1. 1T-PtSe2 (space group P-3m1), Au substituting for Pt, 1 in 9: SCAN+rVV10 density of states within about 0.4 eV of the Fermi level 0.267 states/eV per atom
2. Au3 Hf2 Rh1 (space group P4mm): DFT-LDA density of states within about 0.4 eV of the Fermi level 0.461 states/eV per atom
3. cubic TiAl3, point defect Na_Ti, on 1 of 8 sublattice sites: HSE06 hybrid DFT density of states within about 0.4 eV of the Fermi level 0.377 states/eV per atom
4. epsilon-Fe2N-type W2C: optB88-vdW density of states within about 0.4 eV of the Fermi level 0.561 states/eV per atom
5. Cl1 Hg1 In1 (space group I4/mmm), point defect Zn_Hg, 10% Zn doping: rVV10 (remark: doubtful: the k-mesh, or the interpolation on it, may be too coarse) density of states within about 0.4 eV of the Fermi level 0.095 states/eV per atom
6. Pd2CuSn (space group Pmmm): HSE06 hybrid DFT density of states within about 0.4 eV of the Fermi level 0.370 states/eV per atom
7. Pd2AgSn (space group Fm-3m), Ni substituting for Pd, 25% Ni: DFT-LDA density of states within about 0.4 eV of the Fermi level 0.442 states/eV per atom
8. Al8 Au4 Ca1 Si1 (space group P4mm), neutral point defect V_Au (site 3 of 4), calculated in a cell of 28 atoms: r2SCAN meta-GGA density of states within about 0.4 eV of the Fermi level 0.272 states/eV per atom